Computed values

Task: estimate the DD-PBE0 on r²SCAN geometries result for Ru dissolved interstitially in amorphous silicon nitride SiN:H with 20% H (cell average, taking the minimum-energy configuration from each cell) (remark: not checked against measurements; the glass is a bond-switching model).
Answer: transition level ε(+/2+) measured from the VBM 2.04 eV, transition level ε(0/+) measured from the VBM 2.54 eV and transition level ε(-/0) measured from the VBM 3.62 eV

Task: estimate the ωB97X-D3(BJ) result for gaseous Ni(CO)3(NH3)⁺ (doublet, cation of: amminetricarbonylnickel).
Answer: Ni–C distance (center to ligand) 1.965 angstrom, interatomic distance d(Ni-N) 2.078 angstrom, smallest angle between two Ni–C bonds at the same Ni atom 100 degrees, max. bond angle C-Ni-C 123 degrees, smallest carbon–nickel–nitrogen angle 100 degrees and largest ∠C–Ni–N 138 degrees